First-principles data

We ran rev-vdW-DF2//r2SCAN+rVV10 on the reaction ZrCp(NMe2)3 → C11H22N3Zr* + H* (by C-H scission; ZrCp(NMe2)3 = (cyclopentadienyl)tris(dimethylamido)zirconium) on bare (110) face of tungsten (1.13 nm² cell) (remark: r2SCAN+rVV10 missed its lab check on barriers; crowded by its periodic images) and found that its apparent activation energy relative to the separated reactants is -2.96 eV.